Simulation summary

At the r2SCAN+rVV10 level, SiH<sub>2</sub>I<sub>2</sub> on pristine cubic (bixbyite) In<sub>2</sub>O<sub>3</sub>(111) (intact molecule, surface coverage 0.56 nm^-2) (remark: at best metastable, as a reacted form is lower in r2SCAN+rVV10) shows a net Bader charge on the adsorbate of 0.26 e and a vacuum level shift on adsorption of 0.41 eV. At the hybrid DFT (HSE06) level, the Pt<sub>Ga</sub> defect in CuAu-type In<sub>0.5</sub>Ga<sub>0.5</sub>As (chemically ordered alloy, most stable configuration at every charge state) (remark: the spin is unsure; not checked against measurements) shows a transition level above the valence band top at a hydrostatic volume change of -1.5% (+1/0) of 0.110 eV, a transition level above the valence band top at a hydrostatic volume change of +1.5% (+1/0) of 0.124 eV, a transition level above the valence band top at -2% biaxial strain in the (001) plane (+1/0) of 0.105 eV, a transition level above the valence band top at +2% biaxial strain in the (001) plane (+1/0) of 0.101 eV, a transition level above the valence band top at -1% strain under uniaxial stress along [100] of the tetragonal cell in the most favourable orientation (+1/0) of 0.105 eV and a transition level above the valence band top at +1% strain under uniaxial stress along [100] of the tetragonal cell in the most favourable orientation (+1/0) of 0.113 eV. According to PW6B95-D3(BJ)//ωB97X-D3(BJ), the gas-phase protolysis Ta(CH3)3ClI + HI → Ta(CH3)3I2 + HCl (remark: the same calculation in ωB97M-V missed its lab check on activation energies) has an activation enthalpy at 298 K (from separated reactants, singlet path) of 50.3 kJ/mol. At the r2SCAN+rVV10 level, a gain peak (mostly the antisymmetric C-H stretch of CH2 bonded to two C) in the infrared difference spectrum (after less before, reacting groups only, field normal to the surface, 20 cm-1 line width) of the step Ru(EtCp)2 → C14H17Ru* + H* (Ru(EtCp)2 dissociates at a C-H bond of an ethyl's CH3) on adsorbate-free Ir(111) (1.0 nm² supercell) (remark: not checked against measurements; the product may have lower forms) shows an infrared intensity gained (per cell, as that of one line of the same height) of 4.4 km/mol. At the HSE06 on r2SCAN geometries level, an O atom (bonded to 2 Ga and 1 Zn at 1.82 to 2.03 Å) in amorphous ternary oxide containing gallium and zinc in a mole ratio of 5 to 1 (defect-free, melt-quenched sample 4) (remark: such values missed their lab check; a learned potential made the glass) shows a quadrupole coupling C_Q of ¹⁷O of 4.31 MHz. According to PBEsol ΔSCF on HSE06 geometries, a Si atom (bonded to 3 O at 1.63 to 1.64 Å and 1 Si at 2.56 Å; 1.4 Å from the defect's centre; 4.1 Å into the amorphous SiO2 from the interface at the C face (000-1) of 4H-SiC) at an O vacancy (charge 0; 5.4 Å into the amorphous SiO2 from the interface at the C face (000-1) of 4H-SiC) in a stack of nitrided SiO2 on the polar faces of 4H-SiC (remark: atoms' shifts narrowly missed their lab check; one small model of the interface; the frozen core made Si's shifts 12% too large in test molecules; includes this model's interface dipole) has a core-level Si 2p binding-energy shift (relative to the mean line inside the 4H-SiC without the defect) of 1.87 eV, an initial-state part of the Si 2p shift (relative to the mean line inside the 4H-SiC without the defect) of 0.95 eV and a final-state (screening) part of the Si 2p shift (relative to the mean line inside the 4H-SiC without the defect) of 0.92 eV. According to hybrid DFT (HSE06), La<sub>Hf</sub>–V<sub>O</sub> in zircon-type HfSiO<sub>4</sub> (charge 0, spin 1/2, about Cs symmetry, nucleus: Hf with 8 O at 2.09 to 2.27 Å, 3.62 Å from the atom with the most spin) (remark: this charge is never the stable one; the isotropic part lacks core polarization) has a principal ¹⁷⁷Hf hyperfine value (smallest in size) of 22.7 MHz, a principal ¹⁷⁷Hf hyperfine value (middle in size) of 22.7 MHz and a principal ¹⁷⁷Hf hyperfine value (largest in size) of 29.0 MHz. According to hybrid DFT (HSE06), a Ga vacancy with added H near the interface of Al2O3 on GaN(0001) (0.8 Å into the GaN from interface 1, the Ga face, (0001), of GaN against Al2O3) (remark: one site in one model; this method missed its lab check) has a transition level above valence band of GaN (-1/-2) of 1.75 eV. At the DFT (r2SCAN) level, an O atom (bonded to 2 In and 1 Ga; 2.60 Å from the defect) at an O vacancy with one H 3.0 Å away (charge +1; as H on metal; the missing O was bonded to 2 In and 2 Ga; the metals nearest to the vacant site are In at 2.2 Å, Ga at 2.4 Å, Ga at 2.4 Å, In at 2.8 Å and Ga at 3.4 Å) in amorphous ternary oxide containing indium and gallium in a mole ratio of 1 to 1 (remark: such values missed their lab check; a learned potential made the glass) shows a quadrupole coupling C_Q of ¹⁷O of 5.68 MHz and a field-gradient asymmetry η of 0.08. According to r2SCAN+rVV10, the reaction O-H* + MgCp2 → O-Mg(C5H5)* + CpH (first ligand exchange) on hydroxylated anatase TiO<sub>2</sub>(001) with 4.7×10¹⁴ cm⁻² terminal OH groups (surface cell area 1.28 nm²) (remark: charge probably enters the slab's conduction band, so it's sensitive to the k-mesh and method) has a zero-point correction to the transition-state energy (relative to the separated reactants) of -0.02 eV. At the rev-vdW-DF2 level, adsorbed CH<sub>3</sub>O on Ru(0001) bearing 0.6 preadsorbed 4-isopropyltoluene (p-cymene) molecules per nm² (1.59 nm² cell, cymene: p-cymene) shows a shortest bond from adsorbate O to surface Ru of 2.15 Å, a C-H bond length within the adsorbate of 1.10 Å and a C-O bond length within the adsorbate of 1.44 Å. At the hybrid DFT (HSE06) level, Y on Zn's site in Zn4SeS3 in P-43m (an ordered alloy) shows a distance from the Y atom to its nearest neighbour, S (charge +1) of 2.57 Å and a displacement of the Y atom from the lattice site (charge +1) of 0.08 Å.